Computed values

Calculations on CaPbTi$_2$O$_6$ in Pmm2, no. 25 with DFT (LDA) (remark: doubtful: it includes the strain energy of another functional's geometry) yield a heat of formation of -3.07 eV per atom. With DFT-PBEsol, we obtain for In2Al2Ga4As5N3 in Pm a heat of formation of -0.21 eV per atom. Calculations on Na2Cd3S4 in P-43m with PET-OMAD-S (machine-learned potential) yield a heat of formation of -0.71 eV per atom. Calculations on ZnSnO$_3$ in C2/m, no. 12 with PBE+rVV10L (remark: doubtful: it includes the strain energy of another functional's geometry) yield a heat of formation of -1.59 eV per atom.